| Formula | Symmetry | Theory | Result |
|---|---|---|---|
| CuNiSrSi | P6₃mc, no. 186 | DFT-HSE06 | calculated band gap 0.00 eV |
| C2H8BrN | C2/m | r²SCAN+D4 | volume 10.0 Å³ per atom |
| C₅H₅N₃Te | P-1, no. 2 | r²SCAN+D3(BJ) | mean electron mass 1.32 electron masses |
| Ru₄Zr₂NbGe₂Si₂ | Immm, no. 71 | DFT-PBEsol | volume 15.5 Å³ per atom |